Calculated properties

Crystal & System & Functional & Remark & Result \\
\hline
H* on Mo(321) & - & optB88-vdW//rev-vdW-DF2 & the same calculation in rev-vdW-DF2 missed its lab check & formation energy referenced to gas-phase H$_2$ -0.75 eV \\
CCC adsorbed on Si-terminated CoSi2(111) & - & r2SCAN+rVV10//rev-vdW-DF2 & the same calculation in rev-vdW-DF2 missed its lab check; the surface itself rearranges & energy of formation from CH$_4$(g) and H$_2$(g) 6.97 eV \\
cyclo[CCHCH(O)CHCHCH] adsorbed on Ir(111) & - & r2SCAN+rVV10//rev-vdW-DF2 & the same calculation in rev-vdW-DF2 missed its lab check & ΔE$_{form}$ with H$_2$O, CH$_4$ and H$_2$ gases as the energy reference 6.62 eV \\
TiH(N(CH3)2)2Cl adsorbed on Al-terminated Al3Ti(110) & - & RPBE//rev-vdW-DF2 & the same calculation in rev-vdW-DF2 missed its lab check & formation energy with Ti(s), CH$_4$(g), NH$_3$(g), HCl(g) and H$_2$(g) as reference species 1.66 eV \\
O vacancy holding one H in amorphous In-Ga oxide (In:Ga = 2:1) & mean over 9 sites with 2 In + 1 Ga around the site, Fermi level at the conduction band minimum, against ½O2 and ½H2 & HSE06 & a learned potential made the glass; not checked against measurements & charged-state formation energy (q = +1) 2.87 eV \\
F_O in amorphous In-Zn oxide (In:Zn = 1:3) & at an O site originally bonded to Zn at 1.95 Å, Zn at 2.00 Å, Zn at 2.03 Å, In at 2.05 Å, Fermi level at the conduction band minimum, against ½F2 and ½O2 & r2SCAN & a learned potential made the glass; not checked against measurements; one site in one model & charged-state formation energy (q = +1) -0.99 eV \\
O vacancy near the interface of amorphous Al$_2$O$_3$ on the (001) surface of bixbyite In$_2$O$_3$ & 4.7 Å into the bixbyite In2O3 from interface 1, at a site bonded to 4 In, Fermi level at the VBM of bixbyite In2O3, against O2 molecules & r2SCAN & one site in one model; not checked against measurements & ΔH$_f$ (q = +2) 0.55 eV; ΔH$_f$ (q = +1) 2.29 eV; ΔH$_f$ (q = 0) 4.22 eV \\
N on O's site in amorphous In-Ga-Zn oxide (In:Ga:Zn = 5:1:3) & at an O site originally bonded to Zn at 1.90 Å, Zn at 2.10 Å, In at 2.11 Å, In at 2.15 Å, Fermi level at the conduction band minimum, against ½N2 and ½O2 & HSE06 & a learned potential made the glass; not checked against measurements, and a related check on crystals missed; one site in one model & charged-state formation energy (q = +1) 5.26 eV; charged-state formation energy (q = -1) 4.09 eV \\
CH$_2$NH$_2$ on Ru(10$\bar{1}$1) & - & RPBE//rev-vdW-DF2 & the same calculation in rev-vdW-DF2 missed its lab check & ΔE$_{form}$ with CH$_4$, NH$_3$ and H$_2$ gases as the energy reference 0.91 eV \\
SiOC(CH$_3$)(CHC(CH$_3$)(O)) on the Si-terminated PtSi(011) surface (b < a < c) & - & rev-vdW-DF2 & this method missed its lab check & E$_{form}$ using CH$_4$, H$_2$O, SiH$_4$ and H$_2$ gases as references 3.00 eV \\
atomic hydrogen adsorbed on rhodium (111) with NH preadsorbed at 4.0 per nm² & 1.01 nm² cell & r2SCAN+rVV10//rev-vdW-DF2 & the same calculation in rev-vdW-DF2 missed its lab check on clean surfaces; the slab's lower magnetic state isn't used & formation energy referenced to gas-phase H$_2$ -0.57 eV; weakening of adsorption relative to the clean surface (positive if weaker) 0.07 eV \\
interstitial N$_2$ in an amorphous In–Ga–Zn oxide with atomic ratio In:Ga:Zn = 3:1:1 & at a site beside a void where it rests at charge 0 as an N2 molecule, with N bonded to In at 2.62 Å, and N bonded to no metal, Fermi level at the conduction band minimum, against N2 gas & HISS & a learned potential made the glass; not checked against measurements; without dispersion; one site in one model & charged-state formation energy (q = 0) 1.40 eV \\
interstitial H$_2$ in an amorphous In–Ga–Zn oxide with atomic ratio In:Ga:Zn = 1:1:4 & mean over sites beside voids, Fermi level at the conduction band minimum, against H2 gas & r2SCAN & a learned potential made the glass; not checked against measurements & formation energy of intact H$_2$ in charge state 0 0.11 eV \\
CH$_3$NCH/RhAl(110) with mixed Al/Rh termination & - & optB88-vdW//rev-vdW-DF2 & the same calculation in rev-vdW-DF2 missed its lab check & ΔE$_{form}$ with CH$_4$, NH$_3$ and H$_2$ gases as the energy reference 1.91 eV \\
CHNH$_2$ on Co(0001) & - & RPBE//rev-vdW-DF2 & the same calculation in rev-vdW-DF2 missed its lab check & ΔE$_{form}$ with CH$_4$, NH$_3$ and H$_2$ gases as the energy reference 2.11 eV \\
O-site F dopant in amorphous InGaZnO (In/Ga/Zn = 2/2/1) & mean over sites, Fermi level at the conduction band minimum, against ½F2 and ½O2 & HSE06 & a learned potential made the glass; not checked against measurements; some sites trap no further electrons & charged-state formation energy (q = +1) -0.96 eV \\
H_i near the interfaces of the HfO$_2$/SiO$_2$/Si(110) stack & 5.2 Å into the amorphous HfO2 from interface 3, the second interface of SiO2 with HfO2, bonded to 1 O at charge +1, bonded to 2 Hf at charge -1, Fermi level at the VBM of Si, against H2 molecules & r2SCAN & one site in one model; its depth differs with its charge; not checked against measurements & ΔH$_f$ (q = -1) 0.45 eV \\
C$_2$H$_5$/Al$_3$Sc(111) with mixed Al/Sc termination & - & optB88-vdW//rev-vdW-DF2 & the same calculation in rev-vdW-DF2 missed its lab check & energy of formation from CH$_4$(g) and H$_2$(g) 0.93 eV \\
Mo(OH) adsorbate on the silicon-terminated (112) face of tetragonal-phase MoSi$_2$ & - & RPBE//rev-vdW-DF2 & the same calculation in rev-vdW-DF2 missed its lab check & energy of formation from Mo(s), H$_2$O(g) and H$_2$(g) -0.79 eV \\
CH2CCH adsorbed on W(110) & - & optB88-vdW//rev-vdW-DF2 & the same calculation in rev-vdW-DF2 missed its lab check & energy of formation from CH$_4$(g) and H$_2$(g) 1.37 eV \\
hydrogen interstitial near the heterointerface of an amorphous SiO$_2$ film on amorphous InGaZnO$_4$ & 5.7 Å into the amorphous SiO2 from interface 1, bonded to 1 O at charge +1, bonded to 1 Si at charge -1, Fermi level at the VBM of amorphous InGaZnO4, against H2 molecules & HISS & one site in one model; its depth differs with its charge; not checked against measurements & ΔH$_f$ (q = +1) -2.99 eV \\
hydrogen interstitial near the heterointerface of an amorphous Al$_2$O$_3$ film on amorphous In$_3$GaZn$_2$O$_8$ & 0.2 Å into the amorphous Al2O3 from interface 2, bonded to 1 O at charge +1, bonded to 1 Ga at charge -1, Fermi level at the VBM of amorphous In3GaZn2O8, against H2 molecules & HISS & one site in one model; not checked against measurements & ΔH$_f$ (q = -1) 4.19 eV \\
oxygen vacancy near the SiO$_2$/GaN(1$\bar{1}$00) interface & 4.3 Å into the amorphous SiO2 from interface 2, at a site bonded to 2 Si, Fermi level at the VBM of GaN, against O2 molecules & r2SCAN & one site in one model; not converged with the cell's size; not checked against measurements & ΔH$_f$ (q = +2) 1.86 eV \\
Cl on O's site in amorphous In-Ga-Zn oxide (In:Ga:Zn = 10:1:1) & at an O site originally bonded to In at 2.08 Å, Zn at 2.09 Å, In at 2.11 Å, In at 2.52 Å, Fermi level at the conduction band minimum, against ½Cl2 and ½O2 & DD-PBE0 & a learned potential made the glass; not checked against measurements; one site in one model; may include the glass's own relaxation & charged-state formation energy (q = +1) 1.09 eV \\
F_O in low-density a-InGaZnO$_4$ (5.53 g/cm³) & at an O site originally bonded to Ga at 1.81 Å, Ga at 1.90 Å, In at 2.14 Å, Fermi level at the conduction band minimum, against ½F2 and ½O2 & HSE06 (relaxed in HSE06) & a learned potential made the glass; not checked against measurements; one site in one model & charged-state formation energy (q = +1) -1.11 eV \\
CH$_3$CHCHC adsorption on Ru/Si-terminated CsCl-type RuSi(110) & - & rev-vdW-DF2 & this method missed its lab check & energy of formation from CH$_4$(g) and H$_2$(g) 3.68 eV \\
Mo(N(CH3)2) adsorbed on Si-terminated Mo3Si(110) & - & r2SCAN+rVV10//rev-vdW-DF2 & the same calculation in rev-vdW-DF2 missed its lab check & formation energy ΔE$_f$ with respect to solid molybdenum and gaseous CH$_4$, NH$_3$ and H$_2$ 1.96 eV \\
MoH2 adsorbed on Si-terminated Mo5Si3(110) & - & RPBE//rev-vdW-DF2 & the same calculation in rev-vdW-DF2 missed its lab check & energy of formation from Mo(s) and H$_2$(g) 0.61 eV \\
F_O in amorphous Ga-Zn oxide (Ga:Zn = 5:1) & at an O site originally bonded to Ga at 1.83 Å, Ga at 1.84 Å, Ga at 1.92 Å, Fermi level at the conduction band minimum, against ½F2 and ½O2 & HSE06 & a learned potential made the glass; not checked against measurements; one site in one model; the ion has left its site, so it's more like an interstitial near a neutral vacancy & charged-state formation energy (q = -1) 0.58 eV \\
interstitial H near the interface of SiO$_2$ on the polar faces of 4H-SiC & 1.5 Å into the amorphous SiO2 from interface 2, the C face, (000-1), of 4H-SiC against SiO2, bonded to 2 O at charge +1, bonded to 1 O at charge -1, Fermi level at the VBM of 4H-SiC, against H2 molecules & HISS & one site in one model; the H stays a proton, with its electrons on the stack's own atoms; not checked against measurements & ΔH$_f$ (q = 0) 1.04 eV \\
SiHI adsorbed on the TiSi$_2$ (131) facet terminated by silicon and titanium (C54 structure, a axis shortest, c axis longest) & - & r2SCAN+rVV10//rev-vdW-DF2 & the same calculation in rev-vdW-DF2 missed its lab check & ΔE$_{form}$ with SiH$_4$, HI and H$_2$ gases as the energy reference -2.74 eV \\
CH3C adsorbed on Si-terminated HfSi(210) (axes b < c < a) & - & optB88-vdW//rev-vdW-DF2 & the same calculation in rev-vdW-DF2 missed its lab check & energy of formation from CH$_4$(g) and H$_2$(g) 1.62 eV \\